Computed values

* alpha-cristobalite SiO2 in P41212: r2SCAN calculated band gap E_g 6.34 eV; vs experimental value: SiO2 (amorphous, fused silica): band gap = 9.0 eV (298 K)
* delta3-MoN: HSE06 calculated band gap E_g 0.00 eV; vs experimental value: band gap = 0 eV (hexagonal, ordered, a metal, no gap)
* ScNiAl in Cmcm: r2SCAN calculated band gap E_g 0.00 eV
* Y2O2(O2) in No. 152: G0W0 with spin-orbit coupling calculated band gap E_g 6.56 eV
* TiTa4VW4 in R-3m: r2SCAN calculated band gap E_g 0.00 eV
* PbGeO4 in No. 60: HSE06 calculated band gap E_g 1.25 eV
* LaCuSn in No. 194: r2SCAN+rVV10 calculated band gap E_g 0.00 eV
* Y2O3 in R-3c: an optimally tuned hybrid with spin-orbit coupling calculated band gap E_g 6.91 eV; vs experimental value: Y2O3 (Ia-3): band gap = 5.6 eV (approximate value)